4H-SiC(0001) surface with every top Si atom bearing one H, once 6.1 HF/nm² have been adsorbed, simulation cell with a 0.98 nm² cross-section parallel to the surface by r²SCAN+rVV10 (remark: a rebuilt layer, which a real surface needn't reach; from a provisional projection; on the hexagonally stacked one of this polytype's two terraces) → initial-state average ICOHP of the back bonds to C left unbroken, for surface Si that gains 1 added F neighbors -7.02 eV, mean ICOHP of the intact Si–C back bonds after modification, for surface Si bonded to 1 added F -7.42 eV